rSCAN predicts that the neutral Cr vacancy in Hf-W-Cr compound HfWCr₄ (F-43m, no. 216) (24 atoms per supercell) has a density of states N(E) averaged over approximately E_F ± 0.4 eV of 0.850 states/eV per atom.
MS-PBEl predicts that a Cr atom occupying a Fe lattice site in L21 GaCo₂Fe (25% Cr doping) has a density of states N(E) averaged over approximately E_F ± 0.4 eV of 0.419 states/eV per atom, a degree of spin polarisation around E_F of 37.62 %, a total spin moment m_s of the cell of 18.02 Bohr magnetons and a maximum local spin moment of 2.786 Bohr magnetons.
v2-sregTM predicts that Ti4Fe2As3 (Amm2) has a density of states N(E) averaged over approximately E_F ± 0.4 eV of 0.695 states/eV per atom, a degree of spin polarisation around E_F of -14.05 % and a maximum local spin moment of 1.725 Bohr magnetons.
r2SCAN gives AgAl₂Te₄ (silver aluminum telluride) (P-42m, no. 111) a density of states N(E) averaged over approximately E_F ± 0.4 eV of 0.409 states/eV per atom.
LDA gives a P atom occupying a Te lattice site (next to 1 Cu and 2 Pd) in PdCuTe₄ (palladium copper telluride) (P2/m, no. 10) (1 in every 32 substituted) a density of states N(E) averaged over approximately E_F ± 0.4 eV of 0.513 states/eV per atom.
r2SCAN predicts that Pd2Se3 (R-3c) has a density of states N(E) averaged over approximately E_F ± 0.4 eV of 0.475 states/eV per atom.
PBEsol predicts that a neutral Ga-on-Mg antisite (12-fold site) in Mg3ZnGa4 (P-1) (32-atom cell) has a density of states N(E) averaged over approximately E_F ± 0.4 eV of 0.360 states/eV per atom.
PBEsol predicts that an Al atom occupying an In lattice site in Ni₃InN (nickel indium nitride) (Pm-3m, no. 221) (1 in every 8 substituted) has a density of states N(E) averaged over approximately E_F ± 0.4 eV of 0.439 states/eV per atom.
r2SCAN predicts that the La-Ga compound La₉Ga₄ (I4/m, no. 87) has a density of states N(E) averaged over approximately E_F ± 0.4 eV of 0.941 states/eV per atom.
WC predicts that a Pd atom occupying a Fe lattice site in L12 AlFe₃ (16.7% Pd doping) has a density of states N(E) averaged over approximately E_F ± 0.4 eV of 0.701 states/eV per atom, a degree of spin polarisation around E_F of -45.10 %, a total spin moment m_s of the cell of 11.74 Bohr magnetons and a maximum local spin moment of 2.455 Bohr magnetons.
HSEsol predicts that the Ta-Cr-Co compound Ta₂CrCo (P4/mmm, no. 123) has a density of states N(E) averaged over approximately E_F ± 0.4 eV of 0.553 states/eV per atom.
PBEsol predicts that orthorhombic FeB₄ has a density of states N(E) averaged over approximately E_F ± 0.4 eV of 0.348 states/eV per atom.
r2SCAN gives the neutral Ir vacancy in V-Ir-Al compound V₆IrAl (Pm-3, no. 200) (32 atoms per supercell) a density of states N(E) averaged over approximately E_F ± 0.4 eV of 1.028 states/eV per atom.
rev-vdW-DF2 gives 6R-TaSe₂ a density of states N(E) averaged over approximately E_F ± 0.4 eV of 0.555 states/eV per atom.
HISS+SOC gives Hf₂Ti₅C₂N₅ (P-1, no. 2) a density of states N(E) averaged over approximately E_F ± 0.4 eV of 0.237 states/eV per atom.
r2SCAN gives the Nb-W-Pt-Al compound Nb₂W₄PtAl (Pm, no. 6) a density of states N(E) averaged over approximately E_F ± 0.4 eV of 0.904 states/eV per atom and an excess enthalpy over a mechanical mixture of Pm-3 W₆PtAl and Pm-3 Nb₆PtAl of 26.53 meV/atom.
r2SCAN predicts that a Br atom occupying a S lattice site in ordered FeS₀.₅Se₀.₅ (P4mm, no. 99) (1 in every 8 substituted) has a density of states N(E) averaged over approximately E_F ± 0.4 eV of 0.502 states/eV per atom, a degree of spin polarisation around E_F of -6.12 %, a total spin moment m_s of the cell of 56.8 Bohr magnetons and a maximum local spin moment of 3.326 Bohr magnetons.
PBEsol predicts that the Zr-Pd-Ag compound Zr₂Pd₉Ag (P4/mmm, no. 123) has a density of states N(E) averaged over approximately E_F ± 0.4 eV of 0.613 states/eV per atom.
HSE12s predicts that D022 TiAl3 (I4/mmm) has a density of states N(E) averaged over approximately E_F ± 0.4 eV of 0.364 states/eV per atom.
PBEsol predicts that Ni substituting for Co in V6RuCo (Pm-3) (1 in 4) has a density of states N(E) averaged over approximately E_F ± 0.4 eV of 0.934 states/eV per atom.
TM predicts that the La-Y-Ag-Al compound LaYAgAl (P4mm, no. 99) has a density of states N(E) averaged over approximately E_F ± 0.4 eV of 0.740 states/eV per atom.
PBEsol gives a F atom occupying an O lattice site in In₆O (indium oxide) (R-3m, no. 166) (1 in every 4 substituted) (remark: doubtful) a density of states N(E) averaged over approximately E_F ± 0.4 eV of 0.433 states/eV per atom.
rev-vdW-DF2 predicts that Ta₃MoC₂ (tantalum molybdenum carbide) (P3m1, no. 156) has a density of states N(E) averaged over approximately E_F ± 0.4 eV of 0.343 states/eV per atom.
SOGGA gives a Ga atom occupying a Co lattice site (site 1 of 2) in Co-Au-Sn compound Co₂AuSn (Pmmm, no. 47) (+1% biaxial strain in the (100) plane ({110} in the parent tetragonal cell), 1/16 doping) a density of states N(E) averaged over approximately E_F ± 0.4 eV of 1.018 states/eV per atom, a degree of spin polarisation around E_F of -29.97 %, a total spin moment m_s of the cell of 6.056 Bohr magnetons and a maximum local spin moment of 0.768 Bohr magnetons.